Calculated properties

Q: What does r2SCAN give for Co₁₂Al₃₆Br (space group Cm) (nonmagnetic calculation)?
A: The density is 4.18 g/cm³, the cohesive energy is 4.13 eV/atom and the states at Fermi level is 0.232 per eV per atom.

Q: What does r2SCAN+rVV10 give for Sc8C3N (space group R-3m)?
A: The density is 3.33 g/cm³, the energy above competing phases is -1 meV/atom, the cohesive energy is 5.96 eV/atom and the states at Fermi level is 0.40 per eV per atom.

Task: estimate the r2SCAN0 result for Zr₁₅SnO₃₂ (space group P1).
Answer: density 6.24 g/cm³ and energy above competing phases 24 meV/atom

Task: estimate the r2SCAN result for La₃Pt₄Zn₇ (space group Immm).
Answer: density 10.22 g/cm³, energy above competing phases 39 meV/atom, cohesive energy 3.96 eV/atom and states at Fermi level 0.59 per eV per atom

Task: estimate the r2SCAN result for Sr3Lu4O9 (space group R3).
Answer: density 7.43 g/cm³, energy above competing phases 69 meV/atom and cohesive energy 6.46 eV/atom

Task: estimate the r2SCAN result for Na₂ZrS₃ (space group C2/m).
Answer: density 3.07 g/cm³, energy above competing phases -65 meV/atom and cohesive energy 4.50 eV/atom

Q: What does r2SCAN give for TiSn₇O₁₆ (space group Immm)?
A: The density is 6.60 g/cm³, the energy above competing phases is 15 meV/atom and the cohesive energy is 5.04 eV/atom.

In experiments on Ag2SiO3 (P212121), the density is 6070 kg/m³ (orthorhombic).
Task: estimate the r2SCAN result for Ag₂SiO₃ (silver metasilicate) (space group P2₁2₁2₁).
Answer: density 6.01 g/cm³, energy above competing phases 13 meV/atom and cohesive energy 4.73 eV/atom

Task: estimate the r2SCAN result for ZrCuSn2 (space group P4/nmm).
Answer: density 8.11 g/cm³, energy above competing phases -5 meV/atom, cohesive energy 4.33 eV/atom and states at Fermi level 0.48 per eV per atom

Task: estimate the r2SCAN result for Ti3CO (space group C2/c).
Answer: density 4.89 g/cm³, energy above competing phases 70 meV/atom, cohesive energy 6.47 eV/atom and states at Fermi level 0.59 per eV per atom

Task: estimate the r2SCAN0 result for Ca₈Pt₇SnF₄₈ (space group R3̄).
Answer: density 4.68 g/cm³ and energy above competing phases 0 meV/atom

Q: What does r2SCAN give for Eu3Ge5 (space group P-62m)?
A: The density is 6.96 g/cm³, the energy above competing phases is -7 meV/atom, the cohesive energy is 3.91 eV/atom and the states at Fermi level is 0.64 per eV per atom.